| compound | symmetry | case | theory | result |
|---|---|---|---|---|
| Rb3NiF7 | P4/mbm | - | MS0 | calculated widest gap near the Fermi level 1.393 eV; calculated gap between filled and empty levels 1.393 eV |
| HfRhAs | P6̄2m | (101̄0) surface plane, thickness t = 22.9 Å | MS1 | calculated band gap 0.0 eV |
| Mg₂Au₃Ag₃Hg | Cm | - | WC | density of states within about 0.4 eV of the Fermi level 0.271 states/eV per atom |
| güggenite (MgCu₂O₃) | - | C_O (5-fold site), x_C = 8.33% | GGA-PBEsol | density of states within about 0.4 eV of the Fermi level 0.308 states/eV per atom |